crystal	system	functional	Wiberg bond order of the Sn–NH3 bond	smallest Wiberg bond order among the Sn–OH2 bonds	maximum tin–water bond order (Wiberg)
[Sn(NH$_3$)(H$_2$O)$_5$]²⁺ in aqueous solution	distorted pentagonal pyramidal, singlet	ωB97M-V/SMD//B3LYP-D4 with no outer waters	0.48	0.19	0.21